compound & symmetry & system & method & remark & result & expt. \\
\hline
VSnS4 & I-4 & - & r2SCAN & - & unit-cell parameter a 5.568 Å; c-axis length 10.21 Å; ρ_calc 3.126 g/cm3; mean nearest-neighbour (NN) spacing 2.221 Å & - \\
Sb2SnTeSe4 & P1 & - & LDA & doubtful: it includes the strain energy of another functional's geometry & E_f -0.09 eV per atom & - \\
tetragonal ordered PbS0.8Se0.2 & I4/m & - & HSE06 & - & theoretical smallest valence-to-conduction band gap at the same k-point 0.709 eV & - \\
tetragonal Hf2OCl5 & I4/mmm & - & PBEsol & - & E_f -1.99 eV per atom & - \\
trigonal NaLiZnS2 & P3m1 & under biaxial strain of +1.5% in the (0001) plane & rSCAN & - & average electron effective mass 0.23 m0 & - \\
AgYPo2 & R-3m & - & TM & - & average electron effective mass 0.50 m0 & - \\
triclinic C5H10N10O2 & P-1 & - & r2SCAN+D4 & - & harmonic average of the effective mass of holes over crystal directions 4.430 m0 & - \\
ε-Fe2N-type ditungsten carbide & - & under biaxial strain of -1% in the (11-20) plane & PBEsol & - & density of states within about 0.2 eV of the Fermi energy 0.554 states/eV per atom; strain energy E_s 5.293 meV atom⁻¹; average in-plane stress (tensile positive) -6.566 GPa & - \\
tetragonal Sc5CoGa4 & P4/mmm & - & HSE06 & - & density of states within about 0.2 eV of the Fermi energy 0.249 states/eV per atom; spin polarization around the Fermi energy 21.41 %; maximum spin magnetic moment on a single atom 1.666 μ_B & - \\
trigonal CsRbSnF6 & P312 & - & SevenNet-l3i5 (machine-learned potential) & without LO-TO splitting & top zone-centre optical mode 497 cm-1 & - \\
BaB2O4 & R3c & +2% uniaxial strain along [0001] & PBEsol & - & static relative permittivity 8.4 & unstrained BaB2O4 (β, R3c): static permittivity 8.1 (single crystal, along c, unclamped) \\
orthorhombic Sn3Pb3C4Ge2 & Pmm2 & uniaxially strained by -3% along [100] & HSE06 & - & theoretical bandgap 0.00 eV & - \\
trigonal Pt3Pd2Cu & P-3m1 & - & PBEsol & - & bulk modulus K 242 GPa & - \\
tetragonal ordered SrSe0.8Te0.2 & I4/m & - & r2SCAN & - & theoretical smallest valence-to-conduction band gap at the same k-point 2.834 eV & - \\
Cs2RbRuF6 & I4/m & - & r2SCAN & - & density of states within about 0.2 eV of the Fermi energy 0.825 states/eV per atom; spin polarization around the Fermi energy -100 %; maximum spin magnetic moment on a single atom 0.832 μ_B & - \\
monoclinic Hf3PtS4Te4 & P2/m & under biaxial strain of +3% in the (100) plane & r2SCAN+D3(BJ) & - & theoretical bandgap 0.00 eV & - \\